An O atom (bonded to 1 In, 2 Ga and 1 Zn; 2.92 Å from the defect) at an O vacancy (charge 0; the missing O was bonded to 2 In and 2 Ga; nearest metals In at 1.6 Å, Ga at 2.0 Å, Ga at 2.4 Å, In at 2.6 Å and Zn at 2.9 Å) in amorphous InGaZnO4 was studied in HSE06 on r²SCAN geometries (remark: such values missed their lab check; a learned potential made the glass), where its C_Q (e²qQ/h) of ¹⁷O equals -3.66 MHz.